## TiSi8N12 [P21/m]
DFT (r2SCAN) results
shear modulus: 101 GPa
E: 264 GPa

## CuAu-ordered GaAlAs2 [P-4m2]
r2SCAN+rVV10 results
volume per atom: 22.6 Å³/atom

## Gd7Cu16MgO32 [P1]
r2SCAN+U results
volumetric mass density: 7.16 g/cm³
E_hull (compound itself excluded from the hull): 18 meV atom⁻¹

## PbLa2S4 [I-42d]
r2SCAN+rVV10 results
ΔHf: -2.01 eV/atom

## Lu7Pt16Cu8Si [P4/mmm]
DFT (r2SCAN) results
shear modulus: 66 GPa
E: 177 GPa

## Ta2Sn2C [P-3m1]
DFT (r2SCAN) results
ΔHf: -0.22 eV/atom

## Ni3Bi2S2(001) surface [C2/m]
PET-MAD, on structures that it relaxed and DFT didn't results
remark: on (001), next to Ni
energy barrier for dissociating gaseous H2 on the surface from a machine learning force field (MLFF), with structures optimised by the same model: 1.07 eV
MLIP transition-state energy for H2 dissociation on MLIP-relaxed structures: 1.07 eV
MLIP energy of adjacent coadsorbed H2 fragments (MLIP-relaxed structures): 1.00 eV

## Sc17Zr18Re [C2]
DFT-PBEsol results
net magnetic moment μ: 0.00 μB/atom

## YCuSb(0001) surface [P63/mmc]
DFT (r2SCAN) results
vacuum work function: 2.37 eV

## Y5Ru3 [P4/ncc]
DFT (r2SCAN) results
volumetric mass density: 6.67 g/cm³
E_hull (compound itself excluded from the hull): 21 meV atom⁻¹
atomisation energy per atom: 5.25 eV/atom
DOS at EF: 0.50 per eV per atom

## Ti2Cu2GeSi [I4mm]
DFT (r2SCAN) results
net magnetic moment μ: 0.00 μB/atom

## Ba4CuZn3Si19(02-21) surface [R3c]
DFT (r2SCAN) results
γ_surf: 0.93 J m-2

## Mg5Zn14AlO(OH)20F19 [P1]
DFT (r2SCAN) results
net magnetic moment μ: 0.00 μB/atom

## Al14P8Te9(10-1) surface [P21]
DFT (r2SCAN) results
γ_surf: 0.33 J m-2

## Hf3NbC4 [P63/mmc]
DFT (r2SCAN) results
volume per atom: 12.2 Å³/atom

## RbHf3TiN5 [R-3m]
DFT (r2SCAN) results
volume per atom: 12.8 Å³/atom

## Cd3ZnTe4 [P-43m]
G0W0 with the Wannier-Mott model (from r2SCAN) results
remark: with the binding by the Wannier-Mott model
calculated G0W0+BSE optical gap: 1.87 eV
G0W0-BSE energy of the first direct exciton: 1.87 eV

## K2PdSe2 [Immm]
r2SCAN+rVV10 results
volumetric mass density: 4.30 g/cm³
E_hull (compound itself excluded from the hull): -63 meV atom⁻¹
atomisation energy per atom: 3.39 eV/atom

## MgCdGe2P4 [I-4]
r2SCAN+rVV10 results
shear modulus: 37 GPa
E: 94 GPa

## Co2Cr3O12 [P213]
DFT (r2SCAN) results
volumetric mass density: 3.26 g/cm³
E_hull (compound itself excluded from the hull): 19 meV atom⁻¹
atomisation energy per atom: 4.74 eV/atom

## ThSi [Pnma], (210) surface
r2SCAN+rVV10 results
vacuum work function: 3.39 eV

## InSbSe [P3m1]
r2SCAN+rVV10 results
net magnetic moment μ: 0.00 μB/atom

## Co2GaGe2(10-10) surface [P-3m1], nonmagnetic calculation
DFT-PBEsol results
vacuum work function: 4.52 eV

## Ca2CuGa2P3 [P-6m2]
DFT (r2SCAN) results
ε∞ (r2SCAN): 10.82